DFT results

diamond cubic elemental silicon in Fd-3m, Scᵢ, charge +1, spin 1, about C3v symmetry, nucleus: Si with 4 Si at 2.32 to 2.35 Å, 4.83 Å from the atom with the most spin, mean of 3 alike | r2SCAN on HSE06 geometries (remark: the ground state is unsure; the isotropic part lacks core polarization) | isotropic ²⁹Si hyperfine coupling a: -8.75 MHz | axial ²⁹Si hyperfine coupling b (A∥ = a + 2b): 0.21 MHz
4H-carborundum, Feᵢ, 4H polytype, charge -1, spin 1/2, about C1 symmetry, nucleus: Si with 4 C at 1.78 to 1.90 Å, 3.8 Å from the atom with the most spin | DD-PBE0 on HSE06 geometries (remark: the isotropic part lacks core polarization) | isotropic ²⁹Si hyperfine coupling a: -24.7 MHz | axial ²⁹Si hyperfine coupling b (A∥ = a + 2b): -1.76 MHz